Calculated properties

formula & space group & system & functional & remark & highest zone-center phonon frequency [cm⁻¹] \\
\hline
HgO & P3221 & +2.4% uniaxial strain along [0001] & HSE06+D3 & without LO-TO splitting & 637 \\
CGaNbTi & #164 & - & PET-OMat-S (machine-learned potential) & without LO-TO splitting & 639 \\
GaGeNaO$_{4}$ & #82 & - & SevenNet-l3i5 (machine-learned potential) & without LO-TO splitting & 785 \\
Al$_{2}$InN$_{4}$Sc & #115 & at 2.5 GPa & DFT (r2SCAN) & without LO-TO splitting & 769 \\